DFT results

Crystal; Symmetry; Case; Method; Electron affinity [eV]
aluminum orthotantalate (AlTaO4); C2/m; (001) slab, slab thickness = 6.2 Å; PBE0@PBE; 1.51